First-principles data

[DFT-r2SCAN] orthorhombic ordered Mg₀.₅Cd₀.₅Se₀.₅S₀.₅ in Pmm2: largest normal-mode wavenumber at the simulation cell's Brillouin-zone center = 275.9 1/cm, mixing enthalpy with respect to Pmmn MgCdS₂ and Pmmn MgCdSe₂ = 18.30 meV/atom
[DFT-HSE06] orthorhombic CsRb₃TeHI in Imm2: largest normal-mode wavenumber at the simulation cell's Brillouin-zone center = 684.6 1/cm, mixing enthalpy with respect to I4mm Cs₄TeHI and I4mm Rb₄TeHI = 18.82 meV/atom
[HSE06+D3] tetragonal H₈N₂IBr in P4mm: largest normal-mode wavenumber at the simulation cell's Brillouin-zone center = 3292 1/cm, mixing enthalpy with respect to P4/nmm H₄NI and P4/nmm H₄NBr = 4.108 meV/atom
[DFT-PBEsol] monoclinic LaY₃O₆ in Cm: largest normal-mode wavenumber at the simulation cell's Brillouin-zone center = 581.6 1/cm, mixing enthalpy with respect to C2/m Y₂O₃ and C2/m La₂O₃ = 16.60 meV/atom